Calculated properties

Compound  Symmetry  System  Theory  Remark  Result
amorphous indium zinc oxide with an atomic In:Zn ratio of 1:3  -  Zn atom (bonded to 4 O; to 5 O without the defect; 3.85 Å from the defect) at an O vacancy (charge +2; the missing O was bonded to 4 Zn; nearest metals Zn at 1.5 Å, Zn at 1.9 Å, Zn at 2.8 Å, Zn at 2.9 Å and Zn at 3.0 Å)  LAK on r²SCAN geometries  such values missed their lab check; a learned potential made the glass; includes a lasting rearrangement of the glass  nuclear quadrupole coupling constant C_Q of ⁶⁷Zn -22.9 MHz
2H-molybdenum disulfide  -  C substitutional on S, 2H phase, experimental lattice constants, charge state -1, C_3v symmetry  DFT (PBEsol)  -  mean C–Mo distance (defect C to 3 Mo neighbours) 2.033 angstrom
O-vacancy defect near the interface of an amorphous ZrO2 film on amorphous SiO2  -  4.0 Å from interface 2 in a-ZrO2, coordinated by 3 Zr  HISS  one site in one model; shallow levels aren't counted; a nearby site is lower; a lower state of another sort isn't counted; a charge that is stable in HSE06 wasn't tried in r2SCAN; a lower structure may be missing  equilibrium charge state for EF = E_VBM of a-ZrO2 2 e; thermodynamically stable charge state for EF at the a-ZrO2 CBM -1 e
first transition state in the aqueous cleavage of the Si-N bond of Si(NH2)2(OH)-NHSiH3 (a cluster model of silicon nitride) by water  -  6 further explicit waters, in pure water, associative path; at this point: Si-O forms  ωB97M-V/SMD//B3LYP-D4  -  Wiberg bond order between the central Si and the leaving N 0.76; IAO charge on the central Si atom 1.75 e; IAO charge q(N) of the leaving atom -1.19 e; Si-O Wiberg bond order (forming bond) 0.18
gas-phase reaction Hf(CH3)2Cp2 + cyclo[OSiH2OSiH2OSiH2OSiH2] → Hf(OSiH2OSiH2OSiH2OSiH2(cyclo[CHCHCHCHCH]))(CH3)2Cp  -  second reactant: a molecular model of a siloxane ring of four Si; surface modeled: silica  r²SCAN-D4//ωB97X-D3(BJ)  not checked against measurements  ΔH of reaction at 298 K 59.2 kJ/mol
ferroelectric orthorhombic hafnium oxide  -  complex formed by a C substitutional on O and H at an interstitial site, charge 0, spin 1/2, on the O site with 3 Hf at a mean 2.10 Å, about C1 symmetry, nucleus: Hf with 6 O at 2.04 to 2.22 Å, 1 C at 2.29 Å and 1 H at 2.47 Å, 2.29 Å from the atom with the most spin  r²SCAN on HSE06 geometries  this charge is never the stable one; the electron may be partly the host's own; the isotropic part lacks core polarization  Hf-177 isotropic HFCC 110 MHz; axial part (A∥ − A_iso)/2 of the ¹⁷⁷Hf hyperfine tensor 14.4 MHz
Sc solute at the Σ9 (114)[1-10] STGB in bcc Mo  -  substituted for Mo, areal solute concentration 2.37 atoms/nm²  r2SCAN meta-GGA  -  smallest distance between an scandium atom and any molybdenum atom 2.76 angstrom; net atomic charge of the Sc solute from Bader analysis 1.52 e; GB expansion along the plane normal, referenced to the clean GB 0.09 angstrom
Si(100)-(2×1), with one Cl on each dimer atom  -  one impact of a neutral 25 eV He atom, incident along the normal, aimed at a point 0.1 Å from the highest Si atom, on a line that passes 0.75 Å from Cl 1.9 Å above the top and 0.10 Å from Si at the top, slab at 0 K, depths below the host's highest atom, negative above it  r²SCAN molecular dynamics  one trajectory, not a mean  depth coordinate of the projectile at time 13.4 fs -1.70 angstrom; depth coordinate of the projectile at time 15.9 fs -1.38 angstrom; depth coordinate of the projectile at time 26.3 fs 0.02 angstrom; depth coordinate of the projectile at time 29.4 fs 0.13 angstrom; depth coordinate of the projectile at time 38.7 fs -0.05 angstrom; depth coordinate of the projectile at time 49.1 fs -0.96 angstrom
amorphous Al2O3 bearing F, in a rearranged configuration  -  one impact of a neutral 35 eV Ar atom, impact along the surface normal, aimed at 0.1 Å from the centre of the broadest gap between the top-lying atoms, b = 0.39 Å relative to Al 1.4 Å below the top and b = 1.55 Å relative to O 0.9 Å below the top, slab at 0 K, depths from the host's highest atom, sign negative above it  r²SCAN molecular dynamics  one trajectory, not a mean; a learned potential made the glass  projectile nearest-neighbour distance after 64.6 fs 2.73 angstrom; projectile nearest-neighbour distance after 107 fs 2.95 angstrom; projectile nearest-neighbour distance after 147.3 fs 2.78 angstrom; projectile nearest-neighbour distance after 168.3 fs 2.74 angstrom; projectile nearest-neighbour distance after 207.4 fs 3.36 angstrom
chlorine interstitial in the subsurface region of Ta(110)  -  1.6 Cl nm⁻², minimum-energy subsurface site no deeper than 2.15 Å  rev-vdW-DF2  a host atom moved far off its site  lowest of the three Cl normal-mode frequencies in a rigid host 204 cm⁻¹; second lowest of the three Cl normal-mode frequencies in a rigid host 243 cm⁻¹; wavenumber ν̃ of the highest of three localised chlorine vibrations in a static lattice 399 cm⁻¹
a 3-atom Ir cluster on bare monoclinic ZrO2(-111)  -  lowest form found, unreacted with the surface  DFT (PBEsol)  the same calculation in r2SCAN+rVV10 missed its lab check; rests on an intact structure that is metastable against reacting with the surface  cluster binding energy per atom vs. separated adatoms on the surface (positive = bound) 1.65 eV; reaction energy for cluster(N) → cluster(N−1) + isolated adatom, all adsorbed 2.79 eV; ΔE per atom relative to bulk metal 2.93 eV; cluster binding energy per atom with respect to atoms in vacuum (> 0 if bound) 5.44 eV
clean (101) facet of anatase-phase TiO2  -  ordered monolayer of the thiol C11H25NS (R-SH → RS* + H*, R = 11-aminoundecyl, H* on a surface anion), packing density 3.45 molecules/nm², 2 per supercell  r²SCAN+rVV10 on rev-vdW-DF2 geometries  this kind of calculation missed its lab check; such changes were mostly too negative; protons moved, so the layer isn't quite the equation's product  WF shift vs. uncoated substrate (flat-band vacuum-level step) -0.54 eV
OH⁻ cleavage of the Si–H bond of SiH2(NH2)–H in water, a hydrogen-rich nitride or polysilazane cluster model  -  1 M etchant, 3 more waters treated explicitly, associative channel, distinct from the lowest-lying path found  DLPNO-CCSD(T)/CBS//B3LYP-D4 plus ωB97M-V/SMD solvation  this method missed its lab check  ΔG‡(25 °C, largest rise from reactants or any earlier minimum) 71.3 kJ/mol
Al(CH3)2F* dissociation into Al(CH3)F* and CH3* on Rh(100)  -  -  RPBE//rev-vdW-DF2  no saddle, as the path falls straight to the products; a reactant or product has no intact minimum  E_max(proposed path) − E(gas-phase reactant) -0.16 eV
ZrB2 (zirconium diboride)  P6/mmm  Ag impurity, chemical-potential range limited by precipitation of the pure elements or by vacancies forming spontaneously, without other compounds as competing phases  optB86b-vdW on r²SCAN geometries  not checked against measurements; may not be converged with the cell's size; this route is in doubt  equilibrium interstitial diffusion activation energy Q in the Zr-rich limit, measured from its lowest-energy site 9.40 eV; equilibrium interstitial diffusion activation energy Q in the B-rich limit, measured from its lowest-energy site 10.64 eV
aqueous-phase scission of the silicon–oxygen bond in Si(OH)2F-OSi(OH)3 (a molecular model for SiO2) by HF  -  associative path, 1 extra explicit water, 1 M etchant  PBE0-D3(BJ)/SMD//B3LYP-D4  this method missed its lab check  ΔG‡(25 °C, largest rise from reactants or any earlier minimum) 56.2 kJ/mol; common logarithm of the transition-state theory (TST) rate per bond per second in 1 molar etchant at 25 °C 3.0